According to r2SCAN-D4//ωB97X-D3(BJ), the reactant-side complex along the gas-phase abstraction path from BCl₃ + SiH₃ to BCl₂ + SiH₃Cl (total electron spin 1/2) (remark: not checked against measurements) has a H_rel (298 K, separated reactants as zero) of -31.2 kJ/mol.